compound  symmetry  method  distance to the next valence band [eV]
MgTi2O2(PO4)2  P21/c  DFT (r2SCAN)  0.00
C$_{13}$H$_8$N$_2$O$_5$  P-1, No. 2  r2SCAN+rVV10  0.01